Simulation summary

Compound	Symmetry	Case	Theory	Remark	Isotropic ¹⁷O hyperfine coupling a [MHz]	Axial ¹⁷O hyperfine coupling b (A∥ = a + 2b) [MHz]	Quadrupole coupling eQVzz/h of ¹⁷O [MHz]	Field-gradient asymmetry η	Net spin on the atom (in its Voronoi cell) [electrons]	Net s spin on the atom (in its PAW sphere) [electrons]
HfZrO4	Pc	Sc on Hf's site next to Y on Hf's site, polar orthorhombic phase, Hf and Zr in alternate (001) planes, charge -1, spin 1/2, about C1 symmetry, nucleus: O with 2 Zr at 2.05 to 2.17 Å and 1 Hf at 2.16 Å, 2.82 Å from the atom with the most spin	HSE06	this charge is never the stable one	-3.50	-2.55	1.96	0.73	0.013	0.001